Within SevenNet-0 (machine-learned potential), Sb substituting for Mg (site 2 of 2) in Mg2Zn3S5 (space group R3m) (1 in 8) is found to have a ΔE_sub of 3.46 eV.
CeNi2Ge2 (space group I4/mmm, no. 139) was studied in PBE, where its DOS near EF (about ±0.2 eV) equals 1.549 states/eV per atom.
Within PET-OMAD-S (machine-learned potential), the MoP2 (0 1 0) surface (space group Cmc21, no. 36) (16.7 Å slab) is found to have a γ_surf of 1.45 J/m2.
A sheet of B4P3N was studied in PBE, where its electron affinity χ equals 3.75 eV.
An Ag substitutional on Pd (Ag_Pd) in CaPdBr6 (space group R-3, no. 148) (sublattice concentration 1/4) was studied in r2SCAN, where its net magnetic moment of the simulation cell (spin only) equals 1.02 Bohr magnetons and its max. atomic spin moment ms equals 0.248 Bohr magnetons.
Within PBE+D3(BJ), Cl substituting for S (site 2 of 3) in Ga8Se5S3 (space group P1) (1 in 6) is found to have a lattice parameter a of 3.740 Å, a lattice parameter b of 6.453 Å, a c-axis length of 16.22 Å, an average distance from the dopant site to its 3 nearest neighbors of 2.596 Å and a per-atom volume change ΔV/V0 of 0.974 %.
Within PBE, HfNiSi (space group I-4m2) (under -0.75% of biaxial strain in the (001) plane (on the ordered crystal's own axes)) is found to have a lattice parameter a of 4.059 Å and a c-axis length of 5.852 Å.
ordered Ge1.5Si1.5N4 (space group C2, no. 5) was studied in mBJ, where its theoretical widest gap in the density of states around EF equals 4.229 eV and its theoretical gap between the highest occupied and lowest unoccupied levels equals 4.229 eV.
Cu3Si (space group I4/mmm, no. 139) was studied in revPBE, where its DOS near EF (about ±0.2 eV) equals 0.238 states/eV per atom and its mean Fermi velocity ⟨vF⟩ equals 8.945 10⁵ m/s.
Within PW91, a sheet of ordered Sn0.5Ge0.5Se2 is found to have a theoretical energy gap of 0.26 eV.
A sheet of 1T-HfS2 (space group P-3m1) (1 layer) was studied in optB88-vdW, where its ionization potential equals 6.74 eV.
the L12 ScPt3 (1 1 1) surface (4.6 Å slab) was studied in AM05 (remark: doubtful: it includes the strain energy of another functional's geometry), where its γ_surf equals 2.13 J/m2.